According to PBE0-D3(BJ)//ωB97X-D3(BJ), gas-phase negative ion formation via e⁻ + SbHF₂ → SbF₂⁻ + H (remark: not checked against measurements) has a thermodynamic threshold energy at 0 K of 1.26 eV.
According to ωB97M-V//ωB97X-D3(BJ), the gas-phase electron-impact dissociative ionization SnH₃(NH₂) + e⁻ → H⁺ + SnH₂(NH₂) + 2e⁻ (remark: not checked against measurements) has a thermodynamic threshold energy at 0 K of 16.53 eV.
According to B2GP-PLYP-D3(BJ)//ωB97X-D3(BJ), the gas-phase dissociative electron attachment e⁻ + SeHBr → SeH⁻ + Br (remark: not checked against measurements) has a thermodynamic threshold energy at 0 K of -0.04 eV.
According to ωB97M-V//ωB97X-D3(BJ), the gas-phase DEA channel B(OH)₃ + e⁻ → B(OH)₂⁻ + OH (remark: not checked against measurements) has a thermodynamic threshold energy at 0 K of 5.76 eV.
According to r2SCAN-D4//ωB97X-D3(BJ), the W⁺ + Cl⁻ ion-pair channel in gas-phase electron–WCl collisions (remark: not checked against measurements; includes a large, rough spin-orbit shift) has a thermodynamic threshold energy at 0 K of 8.59 eV.
According to CCSD(T)//ωB97X-D3(BJ), F⁻ production by DEA to gas-phase PHF₂ with PHF as the neutral fragment (remark: not checked against measurements) has a thermodynamic threshold energy at 0 K of 1.85 eV.
At the CCSD(T)//ωB97X-D3(BJ) level, Cl⁻ production by DEA to gas-phase ClCN with CN as the neutral fragment (parent molecule: cyanogen chloride) (remark: not checked against measurements) shows a thermodynamic threshold energy at 0 K of 0.78 eV.
At the B2GP-PLYP-D3(BJ)//ωB97X-D3(BJ) level, the gas-phase ion-pair formation e⁻ + InMe2(SH) → InMe(SH)⁺ + CH3⁻ + e⁻ (remark: not checked against measurements) shows a thermodynamic threshold energy at 0 K of 9.15 eV.